Q: What does r2SCAN+rVV10//rev-vdW-DF2 give for the reaction Ni(CH2CHCH2)(Cp)* → Ni(Cp)* + CH2CHCH2* on Al/Ni-terminated NiAl(110) precovered with 12.8 Al per nm² (0.94 nm² of surface per periodic cell) (remark: the same calculation in rev-vdW-DF2 missed its lab check on clean surfaces' barriers; the barrier may be far too high, as the path may not begin at the reactant's lowest pose; the surface itself rearranges)?
A: The Ea,app (from the gas-phase reactant) is -0.21 eV.

Q: What does RPBE//rev-vdW-DF2 give for the reaction Ru(dmbd)(CO)3* → Ru(dmbd)(CO)2* + CO* on Ru(10-15) precovered with 11.8 H per nm² (1.69 nm² cell, dmbd: 2,3-dimethylbutadiene)?
A: The Ea,app (from the gas-phase reactant) is 0.59 eV.

Task: estimate the r2SCAN+rVV10//rev-vdW-DF2 result for the dissociation of adsorbed RhH(CO)4 into adsorbed Rh(CO)4 and H on CO-precovered Rh(111) (6.0 CO per nm²) (1.01 nm² of surface per periodic cell) (remark: the same calculation in rev-vdW-DF2 missed its lab check on clean surfaces' barriers; the layer rearranges into a higher form than its reference, and a lower one may exist; any barrier to entering the layer is left out; the slab's lower magnetic state isn't used).
Answer: Ea,app (from the gas-phase reactant) -3.75 eV

Task: estimate the rev-vdW-DF2 result for the dissociation of adsorbed N2H4 into 2 adsorbed NH2 on Mo(110) with 4.5 preadsorbed N(CH3)2 per nm² (1.12 nm² of surface per periodic cell) (remark: this method missed its lab check on clean surfaces' barriers; the barrier may be too high, as the path starts above the reactants' lowest state; the layer rearranges into a higher form than its reference, and a lower one may exist; any barrier to entering the layer is left out).
Answer: Ea,app (from the gas-phase reactant) 0.14 eV